Q: What does DFT (PBEsol) give for substitutional manganese on the germanium site (MnGe) in GeHf2 [I4/mcm, no. 140] (1/8 substitution)?
A: The unit-cell edge length a is 6.502 angstrom, the cell parameter along the c axis is 5.304 angstrom, the average bond length at the dopant site (10 nearest neighbors) is 2.713 angstrom and the relative variation of the volume per atom is -0.471 %.

Task: estimate the HSE06 hybrid DFT result for a NbRu3TaTi(110) slab [P4mm, no. 99] (8.6 Å thick layer).
Answer: theoretical band-gap energy 0.00 eV

Task: estimate the r2SCAN meta-GGA result for an In4La3Mg2(001) slab [C2/m, no. 12] (17.2 Å thick layer).
Answer: E_vac − EF 3.28 eV

Q: What does r2SCAN+D3(BJ) give for substitutional sulfur on the tellurium site (STe) (site 1 of 4) in HfTa2Te8Zr [P-3m1, no. 164] (1/24 substitution)?
A: The near-Fermi-level density of states (DOS, window half-width ≈ 0.4 eV) is 0.447 states/eV per atom.